Within r2SCAN meta-GGA, SrPdGaGe₂ (I4̄m2) is found to have a Pd 4d electron count per atom (filled states) of 9.4, a centre of gravity of the occupied Pd 4d states with respect to the Fermi energy of -3.31 eV, a Ga 4s electron count per atom (filled states) of 1.1, a centre of gravity of the occupied Ga 4s states with respect to the Fermi energy of -7.07 eV, a Ga 4p electron count per atom (filled states) of 2.2 and a centre of gravity of the occupied Ga 4p states with respect to the Fermi energy of -4.40 eV.
BaPd₂InSn (P4/nmm) was studied in r2SCAN meta-GGA, where its In 5p electron count per atom (filled states) equals 2.1, its centre of gravity of the occupied In 5p states with respect to the Fermi energy equals -2.54 eV, its Sn 5s electron count per atom (filled states) equals 1.5, its centre of gravity of the occupied Sn 5s states with respect to the Fermi energy equals -7.50 eV, its Sn 5p electron count per atom (filled states) equals 3.0 and its centre of gravity of the occupied Sn 5p states with respect to the Fermi energy equals -2.60 eV.
Mg₃AuGa₃Ge₂ (P6̄2m) was studied in r2SCAN meta-GGA, where its Au 5d electron count per atom (filled states) equals 9.5, its centre of gravity of the occupied Au 5d states with respect to the Fermi energy equals -6.00 eV, its Ga 4s electron count per atom (filled states) equals 1.3, its centre of gravity of the occupied Ga 4s states with respect to the Fermi energy equals -6.80 eV, its Ga 4p electron count per atom (filled states) equals 2.5 and its centre of gravity of the occupied Ga 4p states with respect to the Fermi energy equals -4.34 eV.
Within r2SCAN meta-GGA, KNO₃ phase IV is found to have a K 3p electron count per atom (filled states) of 6.0, a DOS-weighted average of E − E_VBM over occupied K 3p states of -11.41 eV, a N 2p electron count per atom (filled states) of 1.8, a DOS-weighted average of E − E_VBM over occupied N 2p states of -7.61 eV, an O 2p electron count per atom (filled states) of 4.5 and a DOS-weighted average of E − E_VBM over occupied O 2p states of -2.97 eV.
Within r²SCAN+rVV10, Ba3SrS4 (Cmmm) is found to have a Ba 5p electron count per atom (filled states) of 6.0, a DOS-weighted average of E − E_VBM over occupied Ba 5p states of -11.50 eV, a S 3p electron count per atom (filled states) of 5.5 and a DOS-weighted average of E − E_VBM over occupied S 3p states of -0.84 eV.
Sr2Pt3SnGe4 (P-4m2) was studied in r2SCAN meta-GGA, where its Pt 5d electron count per atom (filled states) equals 9.1, its centre of gravity of the occupied Pt 5d states with respect to the Fermi energy equals -3.66 eV, its Sn 5s electron count per atom (filled states) equals 1.4, its centre of gravity of the occupied Sn 5s states with respect to the Fermi energy equals -7.80 eV, its Sn 5p electron count per atom (filled states) equals 2.6 and its centre of gravity of the occupied Sn 5p states with respect to the Fermi energy equals -4.23 eV.
Within r2SCAN meta-GGA, La4CoSi (P-1) is found to have a La 5d electron count per atom (filled states) of 2.2, a centre of gravity of the occupied La 5d states with respect to the Fermi energy of -1.47 eV, a La 4f electron count per atom (filled states) of 0.2, a centre of gravity of the occupied La 4f states with respect to the Fermi energy of -1.23 eV, a Co 3d electron count per atom (filled states) of 7.9 and a centre of gravity of the occupied Co 3d states with respect to the Fermi energy of -1.75 eV.
Within r2SCAN meta-GGA, DyCu₂Ge₂ (I4/mmm) is found to have a Ge 4p electron count per atom (filled states) of 3.2 and a centre of gravity of the occupied Ge 4p states with respect to the Fermi energy of -3.66 eV.
Sr₂ZnGe₂O₇ melilite was studied in r2SCAN meta-GGA, where its O 2p electron count per atom (filled states) equals 5.2 and its DOS-weighted average of E − E_VBM over occupied O 2p states equals -1.96 eV.
Within r2SCAN meta-GGA, FeRh₆Pd (P4/mmm) is found to have a Fe 3d electron count per atom (filled states) of 6.4, a centre of gravity of the occupied Fe 3d states with respect to the Fermi energy of -3.55 eV, a Rh 4d electron count per atom (filled states) of 8.2, a centre of gravity of the occupied Rh 4d states with respect to the Fermi energy of -2.79 eV, a Pd 4d electron count per atom (filled states) of 9.1 and a centre of gravity of the occupied Pd 4d states with respect to the Fermi energy of -3.41 eV.
Within r²SCAN+rVV10, C2H12F6N2Si (Pnnm) is found to have a C 2p electron count per atom (filled states) of 3.2, a DOS-weighted average of E − E_VBM over occupied C 2p states of -2.50 eV, a F 2p electron count per atom (filled states) of 5.7 and a DOS-weighted average of E − E_VBM over occupied F 2p states of -1.74 eV.
MnGeO (P1) was studied in r2SCAN meta-GGA, where its O 2p electron count per atom (filled states) equals 5.1 and its centre of gravity of the occupied O 2p states with respect to the Fermi energy equals -5.61 eV.
K₄CoIr₃S₈ (R3̄m) was studied in r2SCAN meta-GGA, where its S 3p electron count per atom (filled states) equals 4.7 and its DOS-weighted average of E − E_VBM over occupied S 3p states equals -3.64 eV.
Within r2SCAN meta-GGA, V₁₁Cr (Cmmm) is found to have a V 3d electron count per atom (filled states) of 4.0, a centre of gravity of the occupied V 3d states with respect to the Fermi energy of -1.40 eV, a Cr 3d electron count per atom (filled states) of 5.2 and a centre of gravity of the occupied Cr 3d states with respect to the Fermi energy of -1.69 eV.
Ti₂AlB₂ (P4/mbm) was studied in r2SCAN meta-GGA, where its Ti 3d electron count per atom (filled states) equals 2.9, its centre of gravity of the occupied Ti 3d states with respect to the Fermi energy equals -2.54 eV, its Al 3p electron count per atom (filled states) equals 2.1, its centre of gravity of the occupied Al 3p states with respect to the Fermi energy equals -4.37 eV, its B 2p electron count per atom (filled states) equals 2.7 and its centre of gravity of the occupied B 2p states with respect to the Fermi energy equals -3.84 eV.
C8H6CaO5 (P21/c) was studied in r²SCAN+rVV10, where its H 1s electron count per atom (filled states) equals 0.6, its DOS-weighted average of E − E_VBM over occupied H 1s states equals -5.55 eV, its C 2p electron count per atom (filled states) equals 2.6, its DOS-weighted average of E − E_VBM over occupied C 2p states equals -4.47 eV, its O 2p electron count per atom (filled states) equals 4.8 and its DOS-weighted average of E − E_VBM over occupied O 2p states equals -3.16 eV.
Within r²SCAN+rVV10, C₉H₄Br₃N (P2₁/c) is found to have a Br 4p electron count per atom (filled states) of 5.0 and a DOS-weighted average of E − E_VBM over occupied Br 4p states of -2.29 eV.
Within r²SCAN+U, VO₂ (C2/m) is found to have a V 3d electron count per atom (filled states) of 2.9, a DOS-weighted average of E − E_VBM over occupied V 3d states of -3.90 eV, an O 2p electron count per atom (filled states) of 4.9 and a DOS-weighted average of E − E_VBM over occupied O 2p states of -4.34 eV.
Tl₂CuCoF₆ (I4/mmm) was studied in r²SCAN+U, where its Tl 6s electron count per atom (filled states) equals 1.9, its DOS-weighted average of E − E_VBM over occupied Tl 6s states equals -2.69 eV, its Tl 6p electron count per atom (filled states) equals 0.5, its DOS-weighted average of E − E_VBM over occupied Tl 6p states equals -4.37 eV, its Cu 3d electron count per atom (filled states) equals 9.2 and its DOS-weighted average of E − E_VBM over occupied Cu 3d states equals -2.43 eV.
Within r2SCAN meta-GGA, Ag₂CdSiTeS₃ (Cm) is found to have an Ag 4d electron count per atom (filled states) of 9.9, a DOS-weighted average of E − E_VBM over occupied Ag 4d states of -3.59 eV, a Cd 4d electron count per atom (filled states) of 10, a DOS-weighted average of E − E_VBM over occupied Cd 4d states of -8.83 eV, a Si 3p electron count per atom (filled states) of 2.2 and a Te 5s electron count per atom (filled states) of 1.8.
Within r2SCAN meta-GGA, D024 TiNi₃ is found to have a Ti 3d electron count per atom (filled states) of 3.0, a centre of gravity of the occupied Ti 3d states with respect to the Fermi energy of -3.00 eV, a Ni 3d electron count per atom (filled states) of 8.8 and a centre of gravity of the occupied Ni 3d states with respect to the Fermi energy of -2.41 eV.
Within r2SCAN meta-GGA, Cu₂C₂N₃H₂Br₂ (C2/c) is found to have a H 1s electron count per atom (filled states) of 0.7, a DOS-weighted average of E − E_VBM over occupied H 1s states of -7.92 eV, a Br 4p electron count per atom (filled states) of 5.6 and a DOS-weighted average of E − E_VBM over occupied Br 4p states of -2.83 eV.
Li₂Ta₄O₁₁ (R3̄c) was studied in r2SCAN meta-GGA, where its Ta 5d electron count per atom (filled states) equals 2.3, its DOS-weighted average of E − E_VBM over occupied Ta 5d states equals -3.68 eV, its O 2p electron count per atom (filled states) equals 4.9 and its DOS-weighted average of E − E_VBM over occupied O 2p states equals -2.27 eV.
Within r²SCAN+rVV10, C₁₈H₁₆B₂F₈N₄ (P1̄) is found to have a C 2p electron count per atom (filled states) of 2.7, a DOS-weighted average of E − E_VBM over occupied C 2p states of -4.84 eV, a H 1s electron count per atom (filled states) of 0.7, a DOS-weighted average of E − E_VBM over occupied H 1s states of -5.41 eV, a B 2p electron count per atom (filled states) of 0.8 and a DOS-weighted average of E − E_VBM over occupied B 2p states of -5.83 eV.
Within r2SCAN meta-GGA, BaSeO₄ (P2₁/c) is found to have a Ba 5p electron count per atom (filled states) of 5.9, a DOS-weighted average of E − E_VBM over occupied Ba 5p states of -9.67 eV, a Se 4p electron count per atom (filled states) of 1.4, a DOS-weighted average of E − E_VBM over occupied Se 4p states of -4.87 eV, an O 2p electron count per atom (filled states) of 5.0 and a DOS-weighted average of E − E_VBM over occupied O 2p states of -1.82 eV.
CaAuZn2 (Cmcm) was studied in r2SCAN meta-GGA, where its Au 5d electron count per atom (filled states) equals 9.8, its centre of gravity of the occupied Au 5d states with respect to the Fermi energy equals -4.97 eV, its Zn 3d electron count per atom (filled states) equals 10 and its centre of gravity of the occupied Zn 3d states with respect to the Fermi energy equals -7.49 eV.
Pb4TiO6 (Cc) was studied in r2SCAN meta-GGA, where its Pb 6s electron count per atom (filled states) equals 1.8, its DOS-weighted average of E − E_VBM over occupied Pb 6s states equals -5.81 eV, its Pb 6p electron count per atom (filled states) equals 1.1, its DOS-weighted average of E − E_VBM over occupied Pb 6p states equals -2.71 eV, its Ti 3d electron count per atom (filled states) equals 2.1 and its DOS-weighted average of E − E_VBM over occupied Ti 3d states equals -3.00 eV.
BiScS₂ (P2/c) was studied in r²SCAN+rVV10, where its Bi 6s electron count per atom (filled states) equals 1.9, its centre of gravity of the occupied Bi 6s states with respect to the Fermi energy equals -10.90 eV, its Bi 6p electron count per atom (filled states) equals 2.7, its centre of gravity of the occupied Bi 6p states with respect to the Fermi energy equals -2.94 eV, its Sc 3d electron count per atom (filled states) equals 1.6 and its S 3p electron count per atom (filled states) equals 4.8.
BaAu2Si2 (Fddd) was studied in r2SCAN meta-GGA, where its Ba 5p electron count per atom (filled states) equals 6.0, its centre of gravity of the occupied Ba 5p states with respect to the Fermi energy equals -13.76 eV, its Au 5d electron count per atom (filled states) equals 9.6, its centre of gravity of the occupied Au 5d states with respect to the Fermi energy equals -5.31 eV, its Si 3p electron count per atom (filled states) equals 3.2 and its centre of gravity of the occupied Si 3p states with respect to the Fermi energy equals -3.54 eV.
UNb₂O₇ (Cmcm) was studied in r²SCAN+U, where its U 6d electron count per atom (filled states) equals 1.3, its centre of gravity of the occupied U 6d states with respect to the Fermi energy equals -5.86 eV, its U 5f electron count per atom (filled states) equals 2.6, its centre of gravity of the occupied U 5f states with respect to the Fermi energy equals -1.92 eV, its Nb 4d electron count per atom (filled states) equals 2.5 and its centre of gravity of the occupied Nb 4d states with respect to the Fermi energy equals -6.42 eV.
BaSrInSbO6 (F-43m) was studied in r2SCAN meta-GGA, where its Sb 5s electron count per atom (filled states) equals 0.6, its DOS-weighted average of E − E_VBM over occupied Sb 5s states equals -7.71 eV, its Sb 5p electron count per atom (filled states) equals 1.1, its DOS-weighted average of E − E_VBM over occupied Sb 5p states equals -4.36 eV, its O 2p electron count per atom (filled states) equals 5.2 and its DOS-weighted average of E − E_VBM over occupied O 2p states equals -1.78 eV.
TaMoS₄ (Cm) was studied in r²SCAN+rVV10, where its Ta 5d electron count per atom (filled states) equals 3.8, its Mo 4d electron count per atom (filled states) equals 5.1, its DOS-weighted average of E − E_VBM over occupied Mo 4d states equals -2.89 eV, its S 3p electron count per atom (filled states) equals 4.3 and its DOS-weighted average of E − E_VBM over occupied S 3p states equals -3.15 eV.